Computed values

LaPt4Au8 (I4/mmm) / GGA-PBEsol / electronic density of states near the Fermi level (within about 0.4 eV) 0.447 states/eV per atom / modulus of rigidity (Hill average) 43.77 GPa / Young's modulus E in the Hill approximation 120.7 GPa / single-crystal elastic constant C11 272.0 GPa / single-crystal elastic constant C12 114.8 GPa / single-crystal elastic constant C13 132.5 GPa